Simulation summary

| crystal | system | method | remark | Cl–As stretching force constant for the nearest As atom [eV/Å²] | Cl–Ga stretching force constant for the nearest Ga atom [eV/Å²] | k_stretch(Cl–As) for the 2nd closest As atom to Cl [eV/Å²] | bond-stretching force constant between chlorine and each of its 2nd to 3rd closest gallium atoms [eV/Å²] |
|---|---|---|---|---|---|---|---|
| zinc-blende gallium arsenide | Cl in an interstitial position (Cl(i)), charge +1 | r2SCAN meta-GGA | rough, as an atom is too loosely held to be harmonic | 9.0 | 5.9 | 2.6 | 1.2 |